| Crystal | Space group | Method | V/N [Å³ per atom] |
|---|---|---|---|
| TiVAl4 | I41md | r2SCAN | 15.0 |